Computed values

IrRh2LaB in P4/mmm
functional: r2SCAN
magnetisation: 0.064 T
spin polarisation at Fermi level: -14 %

MgSHI in P6_3mc
functional: r²SCAN+rVV10
hole mass (in the ab plane): 1.2 m_e
hole mass (along c): 11 m_e

ZrCuS3 in P2_1/m
functional: r2SCAN
hole mass (at 12° from c): 0.50 m_e
hole mass (along b): 0.80 m_e
hole mass (at 12° from the normal to the bc plane): 2.2 m_e

TaNb3Ni2 in Fmm2
functional: r2SCAN
colour CIELAB (L*): 81
colour CIELAB (a*): 2
colour CIELAB (b*): 4
colour CIELAB (C*): 4